Simulation summary

Crystal; Space group; System; Functional; Remark; Result; observed
rutile TiO2; P42/mnm; -; GFN1-xTB (tight binding); -; "isotropic shear modulus μ (Hill approximation) 87.77 GPa; polycrystalline Young's modulus (Hill) 219.2 GPa; E − E(C2/c) -76.46 meV/atom; Poisson's ratio (Hill) 0.249"; shear modulus = 111.5 GPa (rutile, polycrystal, 298 K), Young's modulus = 283 GPa (rutile, ceramic), Poisson's ratio = 0.29 (rutile, isotropic polycrystalline average)
monoclinic SrZrNi₄P₄; C2/m; -; optB88-vdW; -; density of electronic states g(E) within roughly 0.2 eV on either side of the Fermi level 0.326 states/eV per atom; -
monoclinic TaNiGeSi; Pm; -; rSCAN; -; density of electronic states g(E) within roughly 0.2 eV on either side of the Fermi level 0.392 states/eV per atom; -
orthorhombic Fe₃Ni₃AlSb; Amm2; -1.5% (001) biaxial strain; DFT-PBEsol; -; "d_max from Al to its first coordination shell 2.642 angstrom; lattice strain Δd/d_0 of the (001) planes 1.324 %"; -
tetragonal HfZrCN; P4/mmm; -; DFT (r2SCAN); -; "elastic stiffness c13 109.2 GPa; elastic stiffness c33 564.6 GPa; elastic stiffness c44 182.7 GPa; Poisson's ratio (Hill) 0.196; longitudinal wave speed c_L in a polycrystal 7.205 km s⁻¹; polycrystalline transverse sound velocity 4.429 km s⁻¹"; -
Zr2S3Se; -; sheet; rVV10; -; E_vac − E_VBM 6.19 eV; -
rhombohedral MoNbCN; R3m; -; SevenNet-l3i5 (machine-learned potential); without LO-TO splitting; maximum zone-center phonon frequency (no LO-TO splitting) 645 cm-1; -
rhombohedral InGa₃Al₂P₆; R3; -; GFN1-xTB (tight binding); -; elastic stiffness c44 29.64 GPa; -